DFT results

formula; case; functional; remark; result
O vacancy with 2 added H atoms near the amorphous Al2O3/amorphous InGaZn4O7 interface; 0.2 Å into the amorphous InGaZn4O7 from interface 2; HSE; "one site in one model; the passivant doesn't stay bonded at the defect; includes a wider rearrangement of the stack; this method missed its lab check"; (+4/+2) charge transition level above the VBM of amorphous InGaZn4O7 2.27 eV
a Zn vacancy near the interface of amorphous HfO2 on amorphous InGaZn4O7; 2.2 Å into the amorphous InGaZn4O7 from interface 1; HISS; "one site in one model; the defect moves or rebonds away from this site; includes a wider rearrangement of the stack; the same calculation in HSE06 missed its lab check"; "(+2/-2) charge transition level above the VBM of amorphous InGaZn4O7 1.83 eV; (+1/-2) charge transition level above the VBM of amorphous InGaZn4O7 1.78 eV"